InAs(110)/GeS(100)
functional: r²SCAN+rVV10 with HSE06 band edges
valence band discontinuity ΔEv (positive if higher in InAs): 0.0124 eV
conduction band discontinuity ΔEc (positive if higher in InAs): -1.39 eV

SrO2(001)/TaON(100)
functional: r²SCAN+rVV10 with HSE06 band edges
valence band discontinuity ΔEv (positive if higher in SrO2): -1.60 eV
conduction band discontinuity ΔEc (positive if higher in SrO2): 0.0283 eV

Cmc21 Ca3Ti2O7(100) on P63mc ZnO(11-20)
functional: r²SCAN+rVV10 with HSE06 band edges
valence band discontinuity ΔEv (positive if higher in Ca3Ti2O7): -0.954 eV
conduction band discontinuity ΔEc (positive if higher in Ca3Ti2O7): 0.557 eV

NaBr(100)/MgAl2C2(0001)
functional: r²SCAN+rVV10 with HSE06 band edges
valence band discontinuity ΔEv (positive if higher in NaBr): -2.80 eV
conduction band discontinuity ΔEc (positive if higher in NaBr): 0.00826 eV